Calculated properties

Q: What does HISS+SOC give for trigonal Cd₂HgTe₆Zn₃ (#156) (remark: without LO-TO splitting)?
A: The top optical phonon is 195 cm⁻¹.

Q: What does GFN1-xTB (tight binding) give for orthorhombic CSi₃ (#44) (remark: without LO-TO splitting)?
A: The top optical phonon is 557 cm⁻¹.